Calculated properties

Q: What does DFT-r2SCAN give for Y<sub>2</sub>RuO<sub>5</sub> (P4<sub>2</sub>/m)?
A: The largest atomic moment is 1.11 μB, the magnetisation is 0.00 T and the lead of parallel spins over the best other order is -16 meV per magnetic atom.

Task: estimate the DFT-r2SCAN result for Gd<sub>2</sub>Zn<sub>2</sub>O<sub>5</sub> (I-42d) (remark: the magnetic order is undecided).
Answer: largest atomic moment 6.82 μB, magnetisation 0.00 T and lead of parallel spins over the best other order -5 meV per magnetic atom

Q: What does DFT-HSE06 give for SrLa<sub>2</sub>MnAl<sub>2</sub>O<sub>9</sub> (P4/nmm)?
A: The largest atomic moment is 2.51 μB, the magnetisation is 0.00 T and the lead of parallel spins over the best other order is -9 meV per magnetic atom.

Q: What does r2SCAN+rVV10 give for FeCrTe5 (Pnnm)?
A: The largest atomic moment is 3.05 μB, the magnetisation is 0.00 T, the size of the spin polarisation at Fermi level is 0.00 % and the lead of parallel spins over the best other order is -39 meV per magnetic atom.

Q: What does DFT-r2SCAN give for YSc<sub>2</sub>Ge (P2<sub>1</sub>/m) (remark: the magnetic order is undecided)?
A: The largest atomic moment is 0.37 μB, the magnetisation is 0.17 T, the size of the spin polarisation at Fermi level is 24 % and the lead of parallel spins over the best other order is 1 meV per magnetic atom.

Task: estimate the r2SCAN+U result for Mg<sub>14</sub>Cd<sub>4</sub>Ni<sub>3</sub>O<sub>21</sub> (C2/m) (remark: the magnetic order is undecided).
Answer: largest atomic moment 1.68 μB, magnetisation 0.17 T and lead of parallel spins over the best other order 0.0 meV per magnetic atom

Q: What does r2SCAN+U give for InCrO<sub>4</sub> (Cmcm) (remark: the magnetic order is undecided)?
A: The largest atomic moment is 0.78 μB, the magnetisation is 0.00 T and the lead of parallel spins over the best other order is -1 meV per magnetic atom.

Q: What does r2SCAN+rVV10 give for AuAl<sub>2</sub>TiS<sub>5</sub> (C2/m) (remark: the magnetic order is undecided)?
A: The largest atomic moment is 0.73 μB, the magnetisation is 0.06 T, the size of the spin polarisation at Fermi level is 100 % and the lead of parallel spins over the best other order is 1 meV per magnetic atom.

Task: estimate the r2SCAN+rVV10 result for Nb<sub>2</sub>Se<sub>5</sub> (Pm) (remark: the magnetic order is undecided).
Answer: largest atomic moment 0.57 μB, magnetisation 0.07 T, size of the spin polarisation at Fermi level 41 % and lead of parallel spins over the best other order 0.0 meV per magnetic atom

Q: What does r2SCAN+rVV10 give for CuVO<sub>2</sub> (R-3m) (remark: the magnetic order is undecided)?
A: The largest atomic moment is 1.42 μB and the magnetisation is 0.00 T.

Task: estimate the r2SCAN+U result for HfMoO<sub>4</sub> (P-1) (remark: the magnetic order is undecided).
Answer: largest atomic moment 1.32 μB, magnetisation 0.36 T and lead of parallel spins over the best other order 0.0 meV per magnetic atom

Q: What does r2SCAN+rVV10 give for MnSi<sub>2</sub> (Fddd)?
A: The largest atomic moment is 1.52 μB, the magnetisation is 0.00 T, the size of the spin polarisation at Fermi level is 0.00 % and the lead of parallel spins over the best other order is -9.7 meV per magnetic atom.